In4AlN2Sb3 (space group R3m) / PET-MAD-S 1.6 (machine-learned potential) / V/N 25.2 Å³/atom
TiV3O8 (space group Cm), -1.2% biaxial strain in the (001) plane / PET-OMat-S (machine-learned potential) / V/N 11.9 Å³/atom